Simulation summary

amorphous SiO2 surface model (OH coverage = 4.1 nm⁻²), band of the twist of CH2 bonded to two C (mixed with the twist of CH2 bonded to C and N; the higher in wavenumber of 2 such; one mode per cell) at the reacting site after the step O-H* + SiMe3(NC4H8) → O-SiMe2(NC4H8)* + CH4, 1.5 nm² cell | r²SCAN+rVV10 (remark: one small patch, and a learned potential made the glass; the product may have lower forms) | share of the named motion in the band 28 %